First-principles data

bare Ag(111), ordered monolayer of the thiol C10H5F17S (R-SH → RS* + ½ H2, R = 1H,1H,2H,2H-perfluorodecyl), 3.47 molecules per nm², 1 per cell / BEEF-vdW on rev-vdW-DF2 geometries (remark: not checked against measurements) / substrate workfunction (WF) before SAM deposition: 4.63 eV